DFT results

* hexagonal InY₃N₂ (space group P6₃/mmc, no. 194): r2SCAN elastic constant C11 209 GPa, elastic constant C12 63.9 GPa, elastic constant C13 53.8 GPa, elastic constant C33 205 GPa, elastic constant C44 64.3 GPa